{"formula": "Ir", "sg": "Fm-3m", "case": "free-standing 0.95 nm thick (110) film, 7 atomic layers, 300 K, current along [001]", "xc": "RPBE on rescaled r2SCAN geometries", "remark": "not checked against measurements", "G_ball/W (ΔE_F = -0.2 eV) [G₀/nm]": 17.9, "G_ball/W (ΔE_F = -0.1 eV) [G₀/nm]": 18.3, "G_ball/W (ΔE_F = +0.1 eV) [G₀/nm]": 14.6, "G_ball/W (ΔE_F = +0.2 eV) [G₀/nm]": 14.5}